Computed values

| crystal | space group | system | functional | remark | result |
|---|---|---|---|---|---|
| the gas-phase reaction Ru(PF3)5 → Ru(PF3)4 + PF3 | - | - | PBE0-D3(BJ) | this method missed its lab check | bond strength as the dissociation enthalpy at T = 298 K 185.6 kJ mol⁻¹; entropy of reaction, ΔS_rxn (T = 298 K, P = 1 bar) 192 J/(mol K) |
| Th at the coincidence interface of Ir(111) with N-terminated WC-type TaN(0001) | - | one solute atom per 1.02 nm², matched at 16:13 surface cells, rotated by 13.9°, TaN strained by 2.7% and 2.7% | r2SCAN | this method missed its lab check; an idealized interface, with no sites tried inside the TaN; the fracture surfaces are metastable | effect of solute on work of separation, per solute atom, Rice-Wang (positive = cohesion-enhancing, negative = embrittling), TaN-side fracture surface carrying the solute -0.40 eV; shift in the work of separation per unit interface area due to segregation, for cleavage leaving the solute on TaN -0.06 J/m² |
| SiO2(101) surface in the α-cristobalite phase with a silanol number of 4.9 OH/nm² (single silanols) | - | etch step (*O)2SiF2 + PF3(g) → (*O)SiF3 + *OPF2 (PF3 breaking the Si-O back bond; once the site has reacted with 1 HF), supercell cross-section 1.63 nm² | RPBE//r²SCAN+rVV10 | not checked against measurements | adsorption energy E_ads before reaction (negative = exothermic) 0.13 eV; energy of reaction (infinitely separated reactants to product) 1.40 eV; ΔEr for the best of the sites examined (separated reactants to product) 0.98 eV |
| rutile tin(IV) oxide | P42/mnm, no. 136 | Cu interstitial migration, path: the lowest for long-range travel along one line, charge +2 | r2SCAN | the supercell may bias an open shell's anisotropy; not checked against measurements | energy barrier to migration with the cell volume changed hydrostatically by -1.5% 0.332 eV; energy barrier to migration with the cell volume changed hydrostatically by +1.5% 0.302 eV; activation energy for migration under -2% biaxial strain in the (001) plane 0.357 eV; activation energy for migration under +2% biaxial strain in the (001) plane 0.276 eV; migration energy at -1% strain under uniaxial stress along [100], most favorable orientation 0.353 eV; migration energy at +1% strain under uniaxial stress along [100], most favorable orientation 0.344 eV |
| Ru interstitial in carbon-doped oxide (SiCOH) with CH3:Si = 2:3 | - | q = +1, EF = Eg/2 above the VBM, average of the lowest-energy sites of all cells | HSE06 on r²SCAN geometries | not checked against measurements; the glass is a bond-switching model | dissolution energy with respect to a free Ru atom -1.21 eV |
| perovskite SmScO3 | - | stress-free, space group Pnma, pseudocubic axes a ≤ b ≤ c | r²SCAN+rVV10 | not checked against measurements | average inter-octahedral bond angle at the shared anions 143.4 deg; largest absolute difference between a cell angle and 90° 2.6 deg |
| Ru(0001) with 1 ML of H in fcc sites | - | C atom (bonded to 2 C, and to 2 Ru of the surface) of intact adsorbed 3-hexyne, adsorbed at an areal density of 0.99/nm² | r²SCAN+rVV10 | at best metastable, as a reacted form is lower; a bond of the surface opens | shortest C–C bond 1.40 Å; maximum bond distance r_max(C–C) 1.51 Å; shortest C–Ru bond length to the surface 2.07 Å; longest adsorbate–surface C–Ru bond 2.22 Å; height above the topmost non-hydrogen atom of the adsorbate-free surface 1.9 Å |
| gas-phase reaction [InH2Me]2 → 2 InH2Me | - | - | r²SCAN-D4//PBE0-D3(BJ) | not checked against measurements | dissociation enthalpy ΔH at 298 K 104.5 kJ mol⁻¹ |
| F⁻ production by DEA to gas-phase ClF2 with ClF as the neutral fragment | - | - | PBE0-D3(BJ)//ωB97X-D3(BJ) | not checked against measurements | thermochemical threshold Eth(0 K) -2.26 eV |
| monoclinic hafnium(IV) oxide | P21/c, no. 14 | Al_Hf-H_i pair, net spin moment: 1 μB for charge -1, 0 μB for charge -2, metastable defect configuration for charge -2 | HISS | one charge is never the lowest (negative U); a lower electronic state was found; depends on the cell's size; such barriers missed their lab check, and real ones can be far lower | classical activation energy for electron capture at charge -1, from the CC diagram 0.21 eV; Marcus electron-capture barrier, q = -1 0.20 eV |
| rhombohedral lithium metaniobate (LiNbO3) | R3c, no. 161 | LiNbO3 prototype, isotropic in-plane tensile strain in (0001), out-of-plane dimension relaxed | r2SCAN | past the first instability in r2SCAN | lowest phonon frequency at 6% biaxial strain (small-supercell wavevectors, translational modes excluded, negative if imaginary) 3.16 THz; lowest phonon frequency at 8% biaxial strain (small-supercell wavevectors, translational modes excluded, negative if imaginary) 0.80 THz |
| cuprite (red copper oxide) | - | H_i-H_i pair, charge 0, C1 symmetry, local vibrational mode: the 4th highest of 6 found about its light atoms, a bend or wag of H across its bond to O | r2SCAN | the structure may be metastable in r2SCAN; the defect has a further local mode, which wasn't calculated | kinetic energy distribution (KED) fraction of the mode for the defect H nearest O 0.94; fractional contribution to the kinetic energy of the mode from one oxygen atom located 0.98 Å from the defect hydrogen 0.05; angle between ⟨110⟩ and the displacement of the defect H atom closest to O 14 deg |
| metathesis reaction WF6 + TiCl4 → WClF5 + TiCl3F in the gas phase | - | - | r²SCAN-D4//ωB97X-D3(BJ) | not checked against measurements | H(TS) − ΣH(isolated starting reactants) at 298 K for step 2 of 2 on the singlet path 56.1 kJ mol⁻¹ |
| freestanding (101)-oriented tetragonal Hf0.5Zr0.5O2 (P42/nmc) thin film with a thickness of 5 cation layers | - | 3 H2O adsorbed on each side of the slab per 45 Å² cell, Hf and Zr on alternating planes, indexed to a 3.6 × 3.6 × 5.2 Å bulk cell | PBEsol on r²SCAN+rVV10 geometries | not checked against measurements; it may have no barrier to the lower form; sensitive to the arrangement of H; only metastable | absolute value of the vacuum-level discontinuity across the film 0.28 eV |
| dissociation of adsorbed N2H4 into 2 adsorbed NH2 on Rh(111) with 3.0 preadsorbed CH2CHCH2 per nm² | - | cell cross-section 1.01 nm^2 | harmonic transition-state theory on RPBE//rev-vdW-DF2 | any barrier to entering the layer is left out | log10 of the reactive sticking coefficient at 300 °C, neglecting site blocking by the layer -9.0 |
| clean (100)-oriented TiN surface | - | MoOF4 adsorbed on a full inhibitor layer of acetylacetone (enol) (bound by Hacac → C5H7O2* + ½ H2; 3.4 per nm²), surface cell area 1.78 nm², p = 10 Pa | transition-state theory on r²SCAN+rVV10 | not checked against measurements; each molecule is taken to wait as the bound ion; its electronic state is in doubt; the adsorbed precursor is ionized, so this holds only at about one per cell; with estimated vibrations | log10 of the equilibrium site occupancy (fraction of sites) by the intact molecule at 400 °C, neglecting reactions 0.0 |